Simulation summary

amorphous InGaZnO4 with a low mass density of 4.75 g cm⁻³, O atom (bonded to 2 In and 2 Zn at 2.01 to 2.57 Å), defect-free quenched configuration #7; DFT (r2SCAN) (remark: such values missed their lab check; a learned potential made the glass); ¹⁷O NMR quadrupolar coupling parameter C_Q -3.08 MHz; quadrupolar asymmetry 0.76